With LAK on r2SCAN geometries, we obtain for InN (P63mc) with Si on 1.39% of the In sites (4.5×10²⁰ cm⁻³) (periodic array of neutral dopants, at the undoped r2SCAN lattice, no spin-orbit coupling) (remark: not checked against measurements) a Fermi level relative to the conduction band minimum in the rigid-band model of the undoped host with the same number of electrons of 1.178 eV and a density of states at the Fermi energy for a rigid-band model of the pristine host with equal electron density of 1e+21 per eV per cm³.
With HSE06 on r2SCAN geometries, we obtain for BP (F-43m) with Ge on 3.12% of the B sites (1.3×10²¹ cm⁻³) (periodic array of neutral dopants, at the undoped r2SCAN lattice, no spin-orbit coupling) (remark: not checked against measurements) an EF relative to the CB edge (undoped host, equal number of excess electrons, jellium countercharge) of 0.312 eV.
Calculations on R3m InGaZnO4 with H substituted for 1% of the O atoms (4.9×10²⁰ cm⁻³) (crystal with Ga and Zn in separate layers, periodic array of neutral dopants, site beside 1 Ga and 3 Zn, at the undoped r2SCAN lattice, no spin-orbit coupling) with r²SCAN (remark: not checked against measurements) yield a Fermi level position with respect to the conduction band edge (EF − Ec) of 0.721 eV.
Calculations on the F-43m BP host with germanium incorporated at 1.56% of the boron lattice positions (6.7×10²⁰ cm⁻³) (periodic array of neutral dopants, at the undoped r2SCAN lattice, no spin-orbit coupling) with TASK on r2SCAN geometries (remark: not checked against measurements) yield a Fermi level relative to the conduction band minimum in the rigid-band model of the undoped host with the same number of electrons of 0.199 eV and a density of states at the Fermi energy for a rigid-band model of the pristine host with equal electron density of 4.9e+21 per eV per cm³.
Calculations on S-doped GaSb (F-43m, 6.25% of Sb sites substituted, 1.1×10²¹ cm⁻³) (periodic array of neutral dopants, at the undoped r2SCAN+rVV10 lattice, no spin-orbit coupling) with r²SCAN (remark: not checked against measurements; the Fermi level is uncertain; the sampled k-points may miss some valleys) yield a Fermi level position with respect to the conduction band edge (EF − Ec) of 0.836 eV.
With LAK on r2SCAN geometries, we obtain for Sn-doped GaSb (F-43m, 6.25% of Ga sites substituted, 1.1×10²¹ cm⁻³) (periodic array of neutral dopants, at the undoped r2SCAN+rVV10 lattice, no spin-orbit coupling) (remark: not checked against measurements; the sampled k-points may miss some valleys) a Fermi level position with respect to the conduction band edge (EF − Ec) of 0.531 eV.
With LAK on r2SCAN geometries, we obtain for In2O3:Br (Ia-3, [Br] = 9.5×10²⁰ cm⁻³, 2.08% of O sites) (periodic array of neutral dopants, at the undoped r2SCAN lattice, no spin-orbit coupling) (remark: not checked against measurements) an EF relative to the CB edge (undoped host, equal number of excess electrons, jellium countercharge) of 1.174 eV.
With r²SCAN, we obtain for MgZnO2 (Pmc21) with 6.25% of the Mg sites occupied by Si (1.3×10²¹ cm⁻³) (ordered alloy, periodic array of neutral dopants, at the undoped r2SCAN lattice, no spin-orbit coupling) (remark: not checked against measurements) an EF relative to the CB edge (undoped host, equal number of excess electrons, jellium countercharge) of 1.576 eV.
With HSE06 on r2SCAN geometries, we obtain for cubic SrTiO3 (Pm-3m) with H on 2.08% of the O sites (1.0×10²¹ cm⁻³) (periodic array of neutral dopants, at the undoped r2SCAN lattice, no spin-orbit coupling) (remark: not checked against measurements) a Fermi level position with respect to the conduction band edge (EF − Ec) of 0.171 eV.
With HSE06 on r2SCAN geometries, we obtain for 3C-SiC (F-43m) with Se on 3.12% of the C sites (1.5×10²¹ cm⁻³) (periodic array of neutral dopants, at the undoped r2SCAN lattice, no spin-orbit coupling) (remark: not checked against measurements) an EF relative to the CB edge (undoped host, equal number of excess electrons, jellium countercharge) of 1.010 eV.
With LAK on r2SCAN geometries, we obtain for Zn2SnO4 (P4122) with Al on 3.12% of the Zn sites (7.7×10²⁰ cm⁻³) (periodic array of neutral dopants, site beside 6 O, at the undoped r2SCAN lattice, no spin-orbit coupling) (remark: not checked against measurements) a Fermi level relative to the conduction band minimum in the rigid-band model of the undoped host with the same number of electrons of 0.945 eV and a density of states at the Fermi energy for a rigid-band model of the pristine host with equal electron density of 1.5e+21 per eV per cm³.
Calculations on MoTe2 (2H polytype, P63/mmc) containing 2.6×10²⁰ I atoms per cm³ on 1% of its Te lattice sites (bulk layered crystal, periodic array of neutral dopants, at the undoped r2SCAN+rVV10 lattice, no spin-orbit coupling) with r2SCAN on r2SCAN+rVV10 geometries (remark: not checked against measurements) yield a Fermi level relative to the conduction band minimum in the rigid-band model of the undoped host with the same number of electrons of 0.079 eV and a density of states at the Fermi energy for a rigid-band model of the pristine host with equal electron density of 5.1e+21 per eV per cm³.
Calculations on C2/m β-Ga2O3 with 4.17% Ta-for-Ga substitution (1.6×10²¹ dopants per cm³) (periodic array of neutral dopants, site beside 6 O, at the undoped r2SCAN lattice, site symmetry m, no spin-orbit coupling) with r²SCAN (remark: not checked against measurements) yield an EF relative to the CB edge (undoped host, equal number of excess electrons, jellium countercharge) of 1.364 eV.
With TASK on r2SCAN geometries, we obtain for In2O3:P (Ia-3, [P] = 9.5×10²⁰ cm⁻³, 3.12% of In sites) (periodic array of neutral dopants, site beside 6 O, at the undoped r2SCAN lattice, site symmetry 2, no spin-orbit coupling) (remark: not checked against measurements) a Fermi level position with respect to the conduction band edge (EF − Ec) of 1.570 eV.
With LAK on r2SCAN geometries, we obtain for Zn2SnO4 (P4122) with 12.5% In substitution for Zn (3.1×10²¹ cm⁻³) (periodic array of neutral dopants, site beside 4 O, at the undoped r2SCAN lattice, site symmetry 2, no spin-orbit coupling) (remark: not checked against measurements; another form is close in energy, and other methods may prefer it; the Fermi level is uncertain) a Fermi level position with respect to the conduction band edge (EF − Ec) of 1.870 eV.
Calculations on the F-43m BP host with selenium incorporated at 1.56% of the phosphorus lattice positions (6.7×10²⁰ cm⁻³) (periodic array of neutral dopants, at the undoped r2SCAN lattice, no spin-orbit coupling) with LAK on r2SCAN geometries (remark: not checked against measurements) yield a Fermi level relative to the conduction band minimum in the rigid-band model of the undoped host with the same number of electrons of 0.188 eV and a density of states at the Fermi energy for a rigid-band model of the pristine host with equal electron density of 5.4e+21 per eV per cm³.